{"compound": "Ca2CuAgTe2F2", "space_group": "P-4m2, tetragonal", "method": "PBEsol", "alloy formation enthalpy from the P4/nmm parent compounds CaCuTeF and CaAgTeF [meV atom⁻¹]": 20.88}